First-principles data

We ran PET-OMat-S (machine-learned potential) on Hf1 Sn2 Ta5 in P-4m2 and found that its bulk modulus is 159 GPa. We ran PBEsol on Ga4SnSb2Se in I-42m and found that its bulk modulus is 49 GPa. We ran PBEsol on Mo2 Nb4 W3 in P-3m1 and found that its bulk modulus is 248 GPa. When Hg4 Mg2 S1 Se5 in Cm is calculated with PBEsol (remark: doubtful: it relaxed to a cell whose proportions differ from the given one's by over 8%), the bulk modulus is 51 GPa.